Computed values

(001)-oriented monazite-type SrCrO₄ surface, outermost layer O, subsurface 2 O by r²SCAN => Δz of surface O (positive away from the slab center) -0.01 Å